Relaxed structures from a DFT study of Sn on Ga's site near the interface of amorphous Al2O3 on amorphous InGa3Zn2O8

They can include metastable forms and reference structures, such as a clean host or a free molecule. Learned potentials proposed many of the starting structures, and made any amorphous part.

A periodic cell (Al52Ga29In10O158SnZn20, charge +1), relaxed in r2SCAN:
270
Lattice="11 0 0 0 11 0 0 0 25.3497" pbc="T T T"
Ga 8.353 3.887 0.226
O 7.853 9.377 0.222
O 0.272 9.905 0.28
In 2.503 3.904 0.436
Zn 7.538 0.326 0.702
Zn 3.595 0.677 0.68
O 5.606 7.193 0.742
Ga 9.576 9.093 0.913
Ga 5.531 5.231 0.96
Ga 3.424 7.34 1.007
O 8.943 5.449 1.148
O 5.779 3.191 1.209
O 3.674 5.468 1.166
In 10.972 6.186 1.233
O 1.503 7.726 1.196
O 8.966 2.81 1.618
O 2.983 2.29 1.673
Zn 10.911 2.867 1.691
O 3.29 10.093 1.716
O 0.356 0.987 1.762
Zn 1.437 9.71 1.891
O 8.972 10.554 2.127
O 6.255 0.353 2.178
O 0.78 4.46 2.312
O 9.851 7.793 2.306
Ga 6.019 2.095 2.619
Zn 8.292 6.408 2.74
O 6.002 5.499 2.799
O 3.92 7.816 2.785
Ga 10.277 0.377 3.146
O 7.25 7.99 3.113
Zn 8.662 3.688 3.261
Ga 5.612 7.277 3.32
Ga 3.85 9.857 3.436
In 7.275 10.008 3.446
Ga 2.808 2.013 3.451
O 0.368 9.83 3.587
O 4.631 2.549 3.866
Zn 4.755 4.582 3.899
O 0.944 6.717 3.856
Ga 10.704 8.069 3.928
O 7.255 2.459 3.951
O 2.869 0.344 4.116
Ga 1.25 4.816 4.062
O 10.002 1.848 4.28
O 8.72 5.251 4.287
Zn 2.782 7.138 4.326
O 5.413 9.772 4.393
O 1.736 2.946 4.576
O 3.093 5.21 4.683
O 8.63 10.686 4.915
O 2.945 8.912 5.038
Zn 1.598 10.349 5.096
Ga 8.306 1.531 5.201
O 5.159 7.216 5.161
Ga 5.487 2.465 5.554
O 5.892 4.277 5.622
O 10.027 7.997 5.602
Zn 10.717 2.91 5.829
O 0.508 4.709 5.81
Ga 4.62 8.851 5.958
O 6.66 1.18 6.148
In 7.807 5.014 6.176
Zn 4.8 5.867 6.424
O 8.756 2.896 6.479
In 2.445 3.891 6.505
Zn 10.735 6.338 6.567
In 9.089 9.552 6.643
O 4.038 2.447 6.726
O 0.574 10.324 6.674
O 4.525 10.442 6.983
O 7.069 9.163 7.2
O 0.964 2.493 7.438
O 1.346 7.052 7.423
Ga 6.298 10.815 7.381
O 9.17 5.769 7.483
Zn 1.538 0.626 7.693
O 6.314 5.99 7.671
Ga 0.876 8.753 7.706
O 3.633 5.098 7.767
O 4.214 8.031 7.781
O 8.833 0.273 8.016
Ga 4.42 1.922 8.438
In 7.999 2.239 8.414
O 10.117 8.801 8.364
O 6.104 1.171 8.704
Zn 2.855 6.715 8.698
Ga 3.851 9.769 8.655
In 6.173 7.821 8.767
O 3.126 0.73 8.865
O 2.026 9.489 8.898
Ga 5.423 4.827 8.954
O 7.099 3.978 9.149
Ga 0.356 2.737 9.194
Zn 8.73 5.124 9.222
O 9.633 3.227 9.509
O 5.476 9.703 9.616
O 0.247 0.888 9.684
O 4.465 3.288 9.661
Ga 9.587 10.978 9.688
Ga 9.528 7.878 9.814
O 1.57 3.937 9.911
O 4.881 6.301 9.993
O 7.791 7.368 9.969
Zn 1.898 0.018 10.316
O 10.017 6.207 10.389
Zn 6.26 0.244 10.55
O 8.202 0.988 10.541
O 2.048 6.916 10.601
O 9.876 9.492 10.816
Ga 3.083 3.327 10.861
In 0.707 5.38 11.188
O 3.003 9.813 11.3
O 2.439 1.717 11.512
In 9.043 2.623 11.596
Zn 7.927 6.383 11.719
Ga 4.532 6.344 11.797
Ga 2.259 8.272 11.851
O 5.317 1.023 12.065
O 10.927 3.275 12.149
O 3.581 4.66 12.062
O 8.248 4.516 12.154
O 6.168 6.92 12.441
Zn 3.638 0.198 12.511
Ga 0.988 1.5 12.732
O 10.279 0.619 12.781
Sn 9.96 9.506 12.836
O 3.554 7.473 12.944
O 8.554 8.045 12.92
O 0.674 8.345 12.986
O 0.549 5.589 13.254
Ga 6.228 1.819 13.414
O 1.928 0.013 13.485
O 8.103 2.051 13.579
Ga 6.775 8.288 13.566
O 6.062 3.643 13.658
Zn 4.185 4.116 13.777
Al 7.848 4.136 13.832
O 6.627 10.089 13.813
Al 0.136 3.993 13.903
O 1.329 2.678 14.051
Al 0.685 7.027 14.241
O 9.506 3.995 14.636
Ga 9.38 0.96 14.725
O 9.696 10.063 14.719
O 7.524 5.648 14.791
Al 3.767 7.507 14.8
O 4.245 5.712 14.993
O 5.502 1.374 15.114
O 5.81 7.641 15.106
O 3.434 9.309 15.082
Al 2.054 10.461 15.134
O 2.113 6.786 15.182
O 10.366 7.265 15.35
Al 6.45 10.863 15.362
O 3.325 3.43 15.488
Al 5.903 5.821 15.637
Al 1.535 2.5 15.817
O 0.858 4.293 15.783
Al 2.557 5.133 15.824
Al 8.805 6.49 15.762
O 10.538 1.909 15.917
O 7.999 0.448 15.974
O 2.344 0.938 16.049
Al 10.034 8.944 16.117
O 0.786 9.597 16.062
Al 4.823 2.71 16.179
O 8.323 8.191 16.156
Al 9.815 3.562 16.423
O 5.86 4.14 16.467
O 5.778 9.795 16.554
Al 4.115 9.338 16.743
Al 6.654 8.222 16.777
O 8.136 2.89 17.024
O 9.034 5.186 16.961
O 4.073 7.621 16.987
O 6.724 6.375 17.207
Al 7.35 4.445 17.402
Al 8.008 1.234 17.556
O 2.632 5.296 17.574
O 4.393 1.966 17.677
O 1.636 2.582 17.748
O 2.998 10.202 17.671
Al 1.27 9.626 17.791
Al 2.778 1.031 17.92
O 10.268 9.12 18.089
O 10.422 3.48 18.2
Al 2.935 6.955 18.152
O 1.486 7.956 18.259
O 6.592 0.614 18.378
Al 1.288 4.337 18.369
O 9.451 0.823 18.492
Al 0.017 1.806 18.528
O 6.938 8.543 18.505
O 0.997 0.222 18.569
O 0.214 5.734 18.596
Al 9.554 5.069 18.973
Al 7.34 6.842 18.976
Al 10.85 7.434 18.984
O 7.596 4.8 19.117
O 9.091 6.879 19.102
Al 5.207 1.564 19.241
Al 6.452 10.056 19.439
Al 9.544 10.256 19.352
O 3.469 0.951 19.681
O 4.791 9.353 19.65
O 3.549 6.782 19.773
O 6.052 2.911 20.146
O 1.984 4.244 20.076
O 6.043 6.445 20.12
O 0.571 1.908 20.237
O 8.057 10.117 20.245
Al 1.087 0.161 20.476
Al 6.223 4.701 20.553
Al 4.986 7.837 20.642
O 2.193 9.745 20.59
O 5.771 0.46 20.657
O 9.878 4.702 20.688
O 0.273 7.498 20.699
Al 3.871 10.481 20.69
Al 3.032 5.497 20.84
O 10.546 10.319 20.763
Al 1.397 3.029 21.256
O 4.457 4.601 21.405
Al 6.653 1.81 21.505
Al 1.816 8.157 21.547
Al 0.134 5.824 21.564
O 6.342 8.622 21.581
O 1.89 6.252 21.942
O 3.677 8.194 21.889
Al 7.704 9.591 21.908
O 8.335 2.349 21.971
O 7.27 4.882 22.046
Al 8.95 4.208 22.15
O 1.093 0.42 22.27
O 2.774 2.449 22.263
O 0.506 3.985 22.403
O 3.99 10.924 22.501
Al 10.717 10.188 22.593
Al 4.209 3.397 22.682
O 9.191 9.063 22.723
O 9.86 6.028 22.785
O 7.19 0.117 22.861
O 5.702 2.465 22.859
O 0.91 8.844 23.042
Al 2.563 0.826 23.056
O 5.078 6.393 23.441
Al 8.537 1.385 23.474
Al 6.651 5.77 23.457
Al 4.281 7.91 23.494
Al 5.457 10.807 23.535
Al 9.32 7.476 23.553
O 10.03 0.487 23.879
O 9.319 3.746 23.941
O 7.649 7.12 24.046
Al 0.084 3.972 24.077
O 5.457 9.143 24.143
O 4.096 3.495 24.44
O 2.953 8.02 24.645
O 2.148 0.557 24.708
Al 5.751 2.603 24.778
O 6.688 4.583 24.835
Al 1.127 8.397 24.786
O 5.174 0.868 24.912
O 7.58 1.93 24.876
O 0.966 5.177 24.994
O 10.339 7.709 24.987
O 0.556 2.604 25.093
Al 6.643 8.197 25.074
Al 0.44 0.76 25.237

A periodic cell (Al52Ga29In10O158SnZn20, charge +1), relaxed in r2SCAN:
270
Lattice="11 0 0 0 11 0 0 0 25.3497" pbc="T T T"
Ga 8.349 3.895 0.219
O 7.848 9.377 0.231
O 0.272 9.91 0.288
In 2.497 3.909 0.435
Zn 7.52 0.318 0.691
Zn 3.585 0.693 0.677
O 5.616 7.202 0.764
Ga 5.532 5.228 0.945
Ga 9.575 9.096 0.92
Ga 3.422 7.342 0.991
O 5.782 3.193 1.201
O 3.678 5.475 1.158
O 8.941 5.457 1.155
In 10.97 6.194 1.228
O 1.504 7.73 1.191
O 8.965 2.826 1.616
O 2.985 2.301 1.681
Zn 10.911 2.874 1.691
O 3.291 10.122 1.735
O 0.365 0.996 1.756
Zn 1.447 9.702 1.89
O 8.987 10.556 2.133
O 6.271 0.361 2.194
O 0.778 4.471 2.316
O 9.869 7.802 2.327
Ga 6.046 2.109 2.615
Zn 8.31 6.424 2.75
O 6.028 5.495 2.78
O 3.928 7.831 2.765
Ga 10.305 0.372 3.139
O 7.267 8.005 3.101
Zn 8.661 3.736 3.241
Ga 5.629 7.282 3.253
Ga 3.872 9.879 3.445
Ga 2.833 2.016 3.459
In 7.303 10.017 3.456
O 0.392 9.833 3.605
O 7.287 2.483 3.942
O 4.657 2.569 3.863
Zn 4.795 4.607 3.913
O 0.966 6.73 3.87
Ga 10.722 8.073 3.953
Ga 1.27 4.83 4.057
O 2.892 0.355 4.153
O 10.045 1.837 4.275
O 8.749 5.273 4.303
Zn 2.816 7.136 4.299
O 5.439 9.778 4.4
O 1.757 2.957 4.575
O 3.116 5.212 4.669
O 8.658 10.678 4.935
O 2.977 8.902 5.034
O 5.192 7.2 5.114
Zn 1.625 10.32 5.114
Ga 8.356 1.541 5.179
Ga 5.529 2.489 5.539
O 5.939 4.295 5.639
O 10.088 8.016 5.655
Zn 10.766 2.923 5.801
O 0.551 4.729 5.815
Ga 4.651 8.816 5.936
O 6.695 1.182 6.087
In 7.868 5.008 6.209
Zn 4.882 5.907 6.443
O 8.805 2.897 6.468
In 2.508 3.904 6.481
Zn 10.792 6.341 6.6
O 4.084 2.428 6.719
In 9.168 9.569 6.687
O 0.682 10.28 6.747
O 4.577 10.419 6.963
O 7.155 9.177 7.287
Ga 6.354 10.814 7.275
O 1.028 2.516 7.398
O 9.224 5.783 7.514
O 1.36 7.052 7.522
Zn 1.601 0.671 7.664
O 6.392 6.025 7.695
O 3.707 5.089 7.751
O 4.302 8.006 7.756
Ga 0.929 8.754 7.839
O 8.977 0.296 7.973
Ga 4.493 1.885 8.419
In 8.089 2.202 8.419
O 10.172 8.923 8.556
Ga 3.93 9.734 8.617
O 6.171 1.11 8.651
Zn 2.935 6.689 8.713
O 3.187 0.694 8.86
Ga 5.498 4.811 8.935
In 6.253 7.815 8.856
O 2.156 9.38 9.026
O 7.178 3.964 9.075
Ga 0.427 2.734 9.155
Zn 8.817 5.104 9.249
O 9.715 3.215 9.512
O 0.361 0.857 9.568
O 4.562 3.252 9.641
O 5.432 9.642 9.74
Ga 9.714 10.895 9.662
O 1.668 3.877 9.902
O 4.911 6.266 9.98
Ga 9.596 7.908 10.003
O 7.844 7.473 10.155
Zn 1.938 10.983 10.283
O 8.293 0.951 10.444
O 10.064 6.188 10.424
Zn 6.459 0.159 10.456
O 2.114 6.852 10.609
Ga 3.189 3.31 10.842
O 9.987 9.507 11.012
In 0.761 5.332 11.206
O 2.811 9.85 11.531
O 2.625 1.681 11.589
In 9.136 2.575 11.594
Ga 4.579 6.289 11.801
Zn 7.992 6.307 11.885
Ga 2.318 8.155 11.886
O 5.544 0.987 11.979
O 0.019 3.432 12.099
O 8.187 4.37 12.141
O 3.623 4.625 12.066
Zn 3.955 0.1 12.2
O 10.394 0.905 12.315
O 6.175 6.897 12.415
Ga 1.069 1.669 12.641
Sn 10.667 9.979 12.871
O 3.609 7.422 12.966
O 0.766 8.287 12.993
O 0.591 5.638 13.28
Ga 6.272 1.724 13.458
O 8.513 7.363 13.54
O 1.371 10.929 13.557
O 8.143 1.977 13.66
O 6.024 3.522 13.651
Ga 6.813 8.152 13.667
Al 7.795 4.05 13.845
Zn 4.176 4.064 13.803
Al 0.15 4.054 13.897
O 6.6 9.972 13.855
O 1.335 2.725 14.047
Al 0.676 7.049 14.293
O 9.504 4.039 14.568
O 9.654 10.18 14.555
Al 3.754 7.494 14.829
Ga 9.265 1.018 14.917
O 7.352 5.44 14.892
O 4.181 5.662 15.004
O 5.505 1.304 15.139
O 5.729 7.585 15.145
O 3.355 9.333 15.055
O 2.102 6.798 15.22
Al 1.961 10.462 15.156
Al 8.746 6.592 15.325
O 10.399 7.336 15.415
Al 6.432 10.774 15.394
O 3.289 3.402 15.516
Al 5.795 5.773 15.723
Al 1.507 2.512 15.819
O 0.815 4.306 15.781
Al 2.531 5.13 15.833
O 10.519 1.963 15.931
O 2.313 0.947 16.003
O 7.968 0.357 16.09
O 8.244 8.231 16.089
Al 9.936 8.973 16.073
O 0.666 9.654 16.07
Al 4.791 2.671 16.203
Al 9.826 3.687 16.389
O 5.777 4.104 16.56
O 5.71 9.76 16.59
Al 4.037 9.345 16.733
O 9.012 5.287 16.837
Al 6.612 8.191 16.797
O 8.132 2.913 16.938
O 3.982 7.629 16.965
Al 7.376 4.513 17.301
O 6.616 6.38 17.254
Al 7.953 1.298 17.602
O 2.587 5.297 17.581
O 2.905 10.203 17.648
O 4.332 1.915 17.684
O 1.594 2.587 17.742
Al 1.165 9.639 17.795
Al 2.717 1.023 17.924
Al 2.862 6.966 18.146
O 10.205 9.158 18.102
O 10.389 3.528 18.183
O 1.421 7.975 18.256
O 6.544 0.642 18.398
Al 1.253 4.35 18.387
O 9.402 0.883 18.523
Al 10.97 1.846 18.529
O 6.922 8.547 18.516
O 0.941 0.246 18.566
O 0.196 5.752 18.64
Al 9.52 5.094 18.964
Al 7.313 6.832 18.964
Al 10.792 7.454 18.986
O 7.595 4.793 19.063
O 9.056 6.89 19.128
Al 5.148 1.566 19.257
Al 6.418 10.06 19.434
Al 9.503 10.297 19.36
O 4.753 9.361 19.635
O 3.403 0.946 19.7
O 3.522 6.79 19.752
O 6.022 2.908 20.15
O 1.98 4.239 20.074
O 6.026 6.44 20.123
O 0.541 1.934 20.235
O 8.017 10.151 20.25
Al 1.064 0.184 20.471
Al 6.214 4.697 20.528
Al 4.962 7.838 20.617
O 2.155 9.75 20.593
O 5.716 0.462 20.669
O 9.85 4.706 20.684
O 0.231 7.527 20.705
Al 3.837 10.474 20.698
Al 3.016 5.505 20.829
O 10.514 10.353 20.767
Al 1.386 3.036 21.258
O 4.44 4.615 21.409
Al 6.628 1.805 21.504
Al 0.102 5.839 21.543
Al 1.783 8.164 21.537
O 6.31 8.632 21.57
O 1.862 6.263 21.919
O 3.657 8.194 21.875
Al 7.678 9.593 21.903
O 8.314 2.347 21.968
O 7.254 4.88 22.034
Al 8.932 4.202 22.142
O 1.074 0.44 22.268
O 2.763 2.458 22.268
O 0.493 3.993 22.398
O 3.963 10.915 22.513
Al 10.698 10.2 22.588
Al 4.198 3.409 22.682
O 9.169 9.073 22.72
O 9.852 6.035 22.79
O 7.169 0.121 22.859
O 5.686 2.465 22.862
O 0.891 8.857 23.043
Al 2.546 0.835 23.055
Al 6.642 5.777 23.442
Al 8.522 1.384 23.47
O 5.069 6.404 23.467
Al 9.312 7.487 23.548
Al 4.272 7.923 23.478
Al 5.439 10.809 23.532
O 10.017 0.49 23.884
O 9.309 3.749 23.936
O 7.64 7.127 24.038
Al 0.075 3.983 24.07
O 5.45 9.145 24.142
O 4.091 3.5 24.443
O 2.948 8.035 24.638
O 2.139 0.565 24.709
Al 5.745 2.601 24.773
O 6.688 4.592 24.826
Al 1.119 8.409 24.781
O 5.171 0.865 24.919
O 7.572 1.931 24.875
O 0.962 5.184 24.993
O 10.327 7.719 24.992
O 0.548 2.615 25.091
Al 6.637 8.2 25.071
Al 0.432 0.767 25.235

A periodic cell (Al52Ga29In10O158SnZn20, net moment 1 μB), relaxed in r2SCAN:
270
Lattice="11 0 0 0 11 0 0 0 25.3497" pbc="T T T"
Ga 8.356 3.898 0.224
O 7.861 9.381 0.205
O 0.275 9.905 0.271
In 2.499 3.904 0.442
Zn 7.564 0.336 0.71
Zn 3.596 0.671 0.683
O 5.596 7.189 0.709
Ga 9.579 9.093 0.909
Ga 5.529 5.231 0.96
Ga 3.429 7.346 1.003
O 8.949 5.46 1.13
O 5.776 3.193 1.204
O 3.672 5.471 1.154
In 10.982 6.188 1.239
O 1.507 7.731 1.186
O 8.971 2.815 1.602
O 2.984 2.283 1.667
Zn 10.914 2.857 1.699
O 3.293 10.075 1.7
O 0.352 0.977 1.765
Zn 1.434 9.719 1.893
O 8.976 10.558 2.111
O 6.258 0.354 2.165
O 0.797 4.451 2.294
O 9.852 7.796 2.297
Ga 6.02 2.095 2.616
Zn 8.291 6.402 2.734
O 6 5.506 2.792
O 3.925 7.807 2.781
O 7.247 7.996 3.069
Ga 10.268 0.372 3.164
Zn 8.689 3.666 3.27
Ga 5.617 7.281 3.334
Ga 2.813 2.011 3.45
Ga 3.849 9.843 3.427
In 7.277 10.011 3.442
O 0.37 9.827 3.586
O 0.944 6.712 3.819
O 4.633 2.545 3.86
O 7.264 2.459 3.93
Zn 4.764 4.582 3.907
Ga 10.704 8.064 3.924
O 2.867 0.333 4.095
Ga 1.255 4.81 4.052
O 9.993 1.877 4.26
O 8.72 5.249 4.273
Zn 2.776 7.134 4.326
O 5.417 9.754 4.375
O 1.738 2.947 4.565
O 3.092 5.214 4.672
O 8.664 10.693 4.882
O 2.956 8.907 5.029
Zn 1.61 10.345 5.103
Ga 8.297 1.531 5.198
O 5.178 7.208 5.165
Ga 5.471 2.455 5.562
O 5.887 4.267 5.617
O 10.013 7.984 5.587
Zn 10.699 2.92 5.838
O 0.5 4.715 5.791
Ga 4.635 8.848 5.959
O 6.644 1.151 6.107
In 7.806 5.014 6.169
Zn 4.801 5.862 6.43
O 8.737 2.897 6.473
In 2.434 3.897 6.511
Zn 10.734 6.339 6.572
In 9.088 9.549 6.634
O 4.019 2.441 6.723
O 0.579 10.315 6.673
O 4.527 10.443 6.973
O 7.056 9.153 7.163
O 0.951 2.504 7.428
O 1.355 7.049 7.408
Ga 6.304 10.814 7.386
O 9.173 5.758 7.479
Zn 1.517 0.637 7.694
O 6.32 5.979 7.669
Ga 0.878 8.748 7.715
O 3.632 5.098 7.768
O 4.22 8.028 7.77
O 8.807 0.268 8.002
Ga 4.406 1.92 8.437
In 7.996 2.252 8.427
O 10.114 8.786 8.354
Ga 3.85 9.77 8.645
O 6.098 1.183 8.688
Zn 2.858 6.717 8.701
In 6.179 7.82 8.757
O 3.116 0.719 8.861
O 2.032 9.462 8.915
Ga 5.426 4.824 8.965
Ga 0.352 2.744 9.193
O 7.1 3.987 9.19
Zn 8.725 5.139 9.227
O 9.632 3.241 9.511
O 5.484 9.711 9.595
O 0.243 0.887 9.668
O 4.46 3.285 9.663
Ga 9.573 10.978 9.678
Ga 9.529 7.883 9.822
O 1.571 3.939 9.907
O 4.878 6.308 9.988
O 7.791 7.361 9.967
Zn 1.885 0.004 10.314
O 10.017 6.211 10.402
Zn 6.263 0.25 10.544
O 8.195 0.997 10.539
O 2.066 6.915 10.611
O 9.874 9.496 10.817
Ga 3.078 3.327 10.861
In 0.712 5.385 11.189
O 3.007 9.819 11.31
O 2.432 1.718 11.518
In 9.032 2.639 11.59
Zn 7.924 6.383 11.722
Ga 4.519 6.349 11.791
Ga 2.257 8.279 11.858
O 5.317 1.03 12.065
O 3.576 4.663 12.064
O 10.924 3.281 12.154
O 8.245 4.524 12.177
O 6.158 6.917 12.444
Zn 3.631 0.214 12.507
Ga 0.979 1.507 12.734
O 10.263 0.64 12.823
Sn 9.954 9.5 12.844
O 8.55 8.026 12.943
O 3.551 7.474 12.956
O 0.684 8.345 13.006
O 0.563 5.589 13.268
Ga 6.223 1.828 13.413
O 1.924 0.021 13.493
O 8.094 2.077 13.602
Ga 6.768 8.283 13.563
O 6.049 3.649 13.682
Zn 4.173 4.119 13.776
Al 7.846 4.121 13.847
O 6.622 10.083 13.818
Al 0.131 3.995 13.895
O 1.32 2.682 14.063
Al 0.694 7.027 14.25
Ga 9.392 0.96 14.721
O 9.514 4.006 14.652
O 9.695 10.056 14.737
O 7.522 5.633 14.813
Al 3.767 7.505 14.802
O 4.241 5.709 15.008
O 5.5 1.372 15.119
O 5.81 7.635 15.115
O 3.433 9.306 15.092
Al 2.051 10.46 15.134
O 2.115 6.787 15.204
O 10.375 7.258 15.363
Al 6.452 10.864 15.361
O 3.321 3.428 15.497
Al 5.9 5.815 15.645
Al 1.53 2.498 15.825
O 0.858 4.29 15.818
Al 2.558 5.131 15.835
Al 8.812 6.482 15.759
O 10.543 1.909 15.942
O 8 0.453 15.973
O 2.341 0.934 16.058
Al 10.036 8.938 16.121
O 0.79 9.592 16.072
Al 4.823 2.708 16.178
O 8.327 8.178 16.17
Al 9.828 3.568 16.43
O 5.856 4.136 16.485
O 5.782 9.795 16.558
Al 4.119 9.34 16.747
Al 6.654 8.217 16.777
O 8.143 2.895 17.033
O 9.038 5.191 16.976
O 4.081 7.626 17.005
O 6.717 6.371 17.22
Al 7.352 4.447 17.405
Al 8.011 1.237 17.552
O 2.639 5.297 17.587
O 4.394 1.963 17.679
O 3.004 10.202 17.681
O 1.64 2.579 17.759
Al 1.277 9.626 17.795
Al 2.78 1.031 17.921
O 10.269 9.117 18.098
O 10.427 3.484 18.21
Al 2.938 6.957 18.158
O 1.49 7.957 18.27
O 6.596 0.615 18.38
Al 1.283 4.339 18.363
O 9.451 0.824 18.495
Al 0.019 1.806 18.523
O 6.939 8.543 18.507
O 0.996 0.219 18.573
O 0.214 5.74 18.597
Al 9.555 5.072 18.974
Al 7.339 6.842 18.978
Al 10.849 7.437 18.989
O 7.597 4.798 19.123
O 9.089 6.881 19.116
Al 5.209 1.563 19.24
Al 6.454 10.056 19.439
Al 9.546 10.257 19.353
O 3.47 0.952 19.685
O 4.792 9.353 19.652
O 3.551 6.784 19.78
O 6.055 2.908 20.146
O 1.978 4.247 20.077
O 6.043 6.445 20.124
O 0.568 1.907 20.237
O 8.059 10.12 20.245
Al 1.086 0.162 20.476
Al 6.225 4.699 20.551
Al 4.988 7.837 20.645
O 2.191 9.746 20.589
O 5.771 0.459 20.656
O 9.882 4.701 20.688
O 0.275 7.497 20.704
Al 3.87 10.479 20.69
Al 3.032 5.495 20.84
O 10.546 10.32 20.766
Al 1.396 3.029 21.254
O 4.455 4.594 21.396
Al 6.654 1.807 21.505
Al 1.818 8.159 21.548
Al 0.137 5.822 21.566
O 6.346 8.625 21.577
O 1.894 6.253 21.945
O 3.678 8.206 21.888
Al 7.705 9.594 21.908
O 8.336 2.349 21.965
O 7.271 4.881 22.044
Al 8.951 4.21 22.148
O 1.095 0.422 22.27
O 2.773 2.449 22.26
O 0.51 3.986 22.404
O 3.99 10.927 22.498
Al 10.718 10.19 22.595
Al 4.209 3.397 22.68
O 9.192 9.064 22.721
O 9.857 6.027 22.783
O 7.19 0.123 22.855
O 5.703 2.466 22.855
O 0.913 8.847 23.039
Al 2.564 0.828 23.057
O 5.077 6.394 23.404
Al 8.54 1.395 23.473
Al 6.65 5.772 23.453
Al 4.285 7.911 23.491
Al 5.457 10.811 23.532
Al 9.32 7.476 23.552
O 10.03 0.489 23.875
O 9.32 3.737 23.934
O 7.648 7.123 24.039
Al 0.085 3.967 24.079
O 5.461 9.146 24.135
O 4.094 3.498 24.435
O 2.956 8.019 24.636
O 2.148 0.556 24.707
Al 5.749 2.604 24.777
O 6.688 4.587 24.829
Al 1.13 8.398 24.785
O 5.164 0.873 24.903
O 7.575 1.93 24.87
O 0.964 5.177 24.988
O 10.344 7.71 24.98
O 0.555 2.6 25.092
Al 6.647 8.204 25.071
Al 0.442 0.758 25.242
